Compound	Symmetry	Case	Method	Result
tetragonal Ge2V2Y	I4/mmm	-	r2SCAN	volume 17 Å^3/atom
tetragonal Al2HfSi	I-4m2	-	PBEsol	volume 16 Å^3/atom
monoclinic IrV	C2/m	-	HSE12s	calculated Eg 0.0 eV
tetragonal Al6Cu2Pt3Rh	I4mm	+2% isotropic strain within the (001) plane	vdW-DF2	volume 15 Å^3/atom